Calculated properties

With DFT (r2SCAN), we obtain for AuAgIn (space group R3m) a volume of 19.5 Å³/atom.
Calculations on Co$_{6}$WTa (space group P-6m2) (uniaxial strain ε = -1.2% along [11-20]) with DFT-PBEsol yield a volume of 11.3 Å³/atom.
With PET-MAD-S 1.6 (machine-learned potential), we obtain for Ge3Si7 (space group Imm2) (-1.6% biaxial strain in the (001) plane) a volume of 20.5 Å³/atom.
With revTPSS, we obtain for Sr3AsSb (space group Pm-3m) (at 1.5 GPa) an electron effective mass of 0.06 m_e.
With PET-MAD-S 1.6 (machine-learned potential), we obtain for AlSc$_{2}$YN$_{4}$ (space group I4/mmm) (uniaxial strain ε = -3.6% along [001]) a volume of 11.4 Å³/atom.
With DFT-PBEsol, we obtain for Cr$_{4}$Na$_{4}$PAs$_{3}$ (space group Pmm2) (uniaxial strain ε = +1.6% along [001]) a longest distance from Na to its first shell of neighbours of 3.648 Å and a mean transverse strain of -0.403 %.
With Stillinger-Weber (force field), we obtain for a 2D slab of MoWS$_{2}$Se$_{2}$ (strained +3.2% along both in-plane axes) a lowest optical phonon at the zone centre (negative if imaginary) of 73.09 cm⁻¹.
Calculations on NbTaSrBa$_{3}$S$_{9}$ (space group P3m1) with r2SCAN+rVV10 yield a computed smallest direct gap of 0.753 eV.
With DFT-PBEsol, we obtain for ReWO$_{6}$ (space group P4/mmm) (relaxed from P4/mmm) a volume of 13.6 Å³/atom.
Calculations on Cd2HgBr3I3 (space group I-4m2) with PBE+D3(BJ) (remark: doubtful) yield a density of states within about 0.2 eV of the Fermi level of 0.050 states/eV per atom.
With DFT-PBEsol, we obtain for VNb2CN2 (space group P3m1) a formation energy of -0.97 eV/atom.
With DFT (LDA), we obtain for NiV$_{2}$ (space group Fm-3m) a density of states within about 0.2 eV of the Fermi level of 1.751 states/eV per atom and a mean Fermi velocity of 2.548 10⁵ m/s.
With PET-OMAD-S (machine-learned potential), we obtain for Ti$_{2}$ZrHfN$_{4}$ (space group Cmmm) ((001) biaxial strain, ε = +1.5%) an energy relative to the unstrained cell of 7.260 meV/atom and a mean in-plane stress, positive in tension of 7.076 GPa.
With MEAM (force field), we obtain for MnFeCo3Ni3 (space group R-3m) a shear modulus (Hill average) of 82.55 GPa, a Young's modulus (Hill average) of 218.1 GPa, an elastic constant C11 of 313.2 GPa, an elastic constant C12 of 143.2 GPa, an elastic constant C13 of 141.8 GPa and an elastic constant C33 of 352.4 GPa.
With PBE+D3(BJ), we obtain for Ga$_{2}$B$_{2}$N$_{3}$P (space group Pmm2) (under 8 GPa) a lattice constant a of 2.622 Å, a lattice constant b of 2.824 Å, a lattice constant c of 10.97 Å, a density of 4.784 g/cm³, a mean distance to the nearest neighbour of 1.727 Å and a shortest distance from Ga to its first shell of neighbours of 1.838 Å.
With DFT (r2SCAN), we obtain for Ga$_{2}$Sb$_{3}$N$_{4}$As (space group Imm2) (lattice parameters set to Ga$_{2}$Al$_{3}$N$_{4}$As values) a mean distance to the nearest neighbour of 1.971 Å and a mean distance from the Sb site to its first shell of neighbours of 2.043 Å.